First-principles data

formula; symmetry; case; theory; remark; result
(1 0 0) Ga₂Hf₂W surface; P4/mbm, No. 127; 10.3 Å thick film; r2SCAN; -; "nearest-neighbor distance averaged over all atoms 2.635 Å; distance between the top and bottom atomic planes of the slab 9.143 Å; shortest interatomic distance 2.471 Å"
monoclinic AlNbO4; C2/m; (110) surface, 3.6 Å film; HSE06; -; "nearest-neighbor distance averaged over all atoms 1.823 Å; distance between the top and bottom atomic planes of the slab 2.916 Å; shortest interatomic distance 1.784 Å"
(0 1 0) MgS₂TeZn₂ surface; Imm2, No. 44; 10.2 Å thick film; HSE06; -; "nearest-neighbor distance averaged over all atoms 2.403 Å; distance between the top and bottom atomic planes of the slab 8.979 Å; shortest interatomic distance 2.299 Å"
(0 0 1) Pb₃Se₅Sn₂ surface; Immm, No. 71; 10.7 Å thick film; HSE06; -; "nearest-neighbor distance averaged over all atoms 2.918 Å; distance between the top and bottom atomic planes of the slab 8.569 Å; shortest interatomic distance 2.850 Å"
(1 1 0) Cd₂Mn₃O₈ surface; C2/m, No. 12; 10.0 Å thick film; HSE06; not the ground state; "nearest-neighbor distance averaged over all atoms 1.882 Å; distance between the top and bottom atomic planes of the slab 8.933 Å; shortest interatomic distance 1.685 Å"
(11-20) AgAuLaPd surface; R3m, No. 160; 4.6 Å thick film; r2SCAN; -; "nearest-neighbor distance averaged over all atoms 2.799 Å; distance between the top and bottom atomic planes of the slab 2.690 Å; shortest interatomic distance 2.727 Å"
Cu4As; I4/m; (110) surface, 4.1 Å film; r2SCAN; -; "nearest-neighbor distance averaged over all atoms 2.466 Å; distance between the top and bottom atomic planes of the slab 2.803 Å; shortest interatomic distance 2.441 Å"
(0 0 1) CoRh surface; I4₁/amd, No. 141; 12.9 Å thick film; PBEsol; -; "nearest-neighbor distance averaged over all atoms 2.523 Å; distance between the top and bottom atomic planes of the slab 11.04 Å; shortest interatomic distance 2.469 Å"
(0 1 0) ordered Mg₀.₄Cd₀.₆S₀.₄Se₀.₆ surface; Cm, No. 8; 4.2 Å thick film; HSE06; -; "nearest-neighbor distance averaged over all atoms 2.456 Å; distance between the top and bottom atomic planes of the slab 2.848 Å; shortest interatomic distance 2.360 Å"
(1 0 0) CoIrSi₂Sr surface; I-4m2, No. 119; 6.0 Å thick film; r2SCAN; -; "nearest-neighbor distance averaged over all atoms 2.461 Å; distance between the top and bottom atomic planes of the slab 4.702 Å; shortest interatomic distance 2.213 Å"
(11-20) BiGa₄In surface; P6/mmm, No. 191; 11.8 Å thick film; PBEsol; -; "nearest-neighbor distance averaged over all atoms 2.876 Å; distance between the top and bottom atomic planes of the slab 9.674 Å; shortest interatomic distance 2.710 Å"
PdNi; -; (001) film, about 9 Å thick ({311} on the underlying cubic axes), with Co for the outermost Pd; PBEsol; -; "nearest-neighbor distance averaged over all atoms 2.384 Å; vertical distance between the top and bottom atoms 6.353 Å; first-neighbor distance from a substitutional site to the film's host atoms 2.335 Å"